DFT results

[ωB97X-D3(BJ)] gaseous W(CO)5(NMe3)⁺, doublet, cation of: pentacarbonyl(trimethylamine)tungsten: shortest center-to-ligand W-C distance = 2.061 Å, longest centre–ligand distance r_max(W–C) = 2.097 Å, W–N separation = 2.307 Å, minimum C-W-C angle = 84 degrees, largest C–W–C bond angle = 176 degrees, C-W-N bond angle (min.) = 91 degrees